r²SCAN predicts that an O atom (bonded to 3 In and 1 Zn; 2.76 Å from the defect) at an O vacancy (charge 0; the missing O was bonded to 1 In and 3 Zn; nearest metals In at 1.5 Å, Zn at 2.0 Å, Zn at 2.1 Å, Zn at 2.2 Å and Ga at 3.9 Å) in amorphous InGaZnO$_4$ (remark: not checked against measurements; a learned potential made the glass; with the core hole its sign may differ) has an O 1s BE shift (initial state only) vs. mean O BE of the defect-free film of 0.10 eV and an initial-state ΔBE(O 1s) vs. the same atom without the defect of 0.17 eV.